Calculated properties

PBEsol ΔSCF on r²SCAN+rVV10 geometries run on pristine Cu(111), surface Cu atom (bonded to 9 Cu, and to Mo of the adsorbate; 0.2 Å below the adsorbate-free surface's top heavy atom) beside intact adsorbed MoO2Cl2, 1.14 nm⁻² coverage (remark: its lab check passed, but had no case like this; partly dissociated, with a bond stretched by over 18%; at best metastable, as a reacted form is lower) finished: core-level Cu 2p3/2 binding energy (from the Fermi level, calibrated to one measured line) = 933.04 eV, core-level Cu 2p3/2 binding-energy shift (relative to the substrate's own line) = 0.23 eV